Mg5Au (R32), Ag substituting for Au, 1 in 4 | rVV10 (remark: doubtful: it includes the strain energy of another functional's geometry) | substitution energy E_sub 0.8 eV
As2Se3, I on the Se site (site 1 of 3) in a sheet, 16.7% I | PBE | computed gap between the highest occupied and lowest unoccupied levels 0.000 eV
half-Heusler MnIrSb (F-43m, cubic), neutral interstitial Sb, 24-atom cell | RPBE | electronic density of states near the Fermi level (within about 0.4 eV) 0.461 states/eV per atom | spin polarisation near the Fermi level 26.44 % | total magnetization of the cell 28.14 μ_B | maximum spin magnetic moment on a single atom 3.615 μ_B
Co2MoNb3 (Fmm2, orthorhombic), (110) surface plane, 4.2 Å film | PBEsol | electronic density of states near the Fermi level (within about 0.2 eV) 1.192 states/eV per atom
ordered CaW0.5Mo0.5O4 (C2, monoclinic), N on the O site (site 1 of 4), 6.25% N | LAK | total magnetization of the cell 1 μ_B | maximum spin magnetic moment on a single atom 0.553 μ_B
CoPt2Cu (Pmmm), neutral Cu vacancy, 32-atom cell | PBEsol | electronic density of states near the Fermi level (within about 0.4 eV) 0.977 states/eV per atom | spin polarisation near the Fermi level -46.77 % | total magnetization of the cell 21.77 μ_B | maximum spin magnetic moment on a single atom 2.064 μ_B
ordered Hf0.5Ti0.5Si (P2_1/m, monoclinic), Zr on the Hf site, under +3% of biaxial strain in the (100) plane (on the ordered crystal's own axes), 25% Zr | r2SCAN | electronic density of states near the Fermi level (within about 0.4 eV) 0.369 states/eV per atom
BiNaF6 (Fm-3m, cubic) | HSE06@PBE | computed minimum direct energy gap 5.236 eV
AlNiZr (P-62m, hexagonal), (10-10) surface plane, 17.9 Å film | LDA | electronic density of states near the Fermi level (within about 0.2 eV) 0.652 states/eV per atom
Al2Ni3Sb2 (Cm, monoclinic), (010) surface plane, 5.9 Å film | r2SCAN | electronic density of states near the Fermi level (within about 0.2 eV) 0.544 states/eV per atom
MoReS4 (Cm), sheet, 2 layers | PBE+D3(BJ) | work function φ 4.4 eV
NbWSe4 (Cm), sheet, 2 layers | PBE+D3(BJ) | cleavage energy 0.7 J m⁻²